TaAg in No. 67 / MACE-MPA-0 (machine-learned potential) / G_Hill 37.22 GPa / Young's modulus (Voigt–Reuss–Hill average) 101.9 GPa / Hill-averaged Poisson ratio 0.368 / vL (polycrystal) 3.670 km/s / transverse acoustic velocity vT in polycrystalline form 1.676 km/s / Debye temperature from elastic wave velocities 214.2 K